Calculated properties

compound & space group & case & functional & surface energy γ [J m⁻²] \\
\hline
GeI3 & R-3 & (22-49) surface & r2SCAN+rVV10 & 0.13 \\
nickel antimonide (Ni$_3$Sb) & Pmmn & (001) facet, without spin polarization & PBEsol & 1.28 \\
MnNi2 & Cmmm & (311) surface & r²SCAN & 2.11 \\
Ti6Pd7Al16 & Fm-3m & (110) surface & r²SCAN & 1.64 \\
cesium potassium aluminum oxide (CsK$_2$AlO$_3$) & C2/m & (11-1) facet & r²SCAN & 0.31 \\
TiAl3-type VPt$_3$(001) surface & - & - & r²SCAN & 2.02 \\
Pd-Au-Bi compound Pd$_3$Au$_2$Bi & P-3m1 & (11-20) facet & r²SCAN & 0.91 \\
marshite (copper iodide) & - & (331) facet & r²SCAN & 0.19 \\
Co-Ni compound CoNi & P-6m2 & (20-21) facet & r²SCAN & 2.52 \\
V-Mo-Tc compound V$_8$MoTc$_2$ & C2/m & (20-1) facet & r²SCAN & 3.13 \\
LiPrSb & P4/nmm & (110) surface & r²SCAN & 0.82 \\
potassium strontium cadmium antimonide (K$_2$SrCdSb$_2$) & Pmc2$_1$ & (010) facet & r²SCAN & 0.26 \\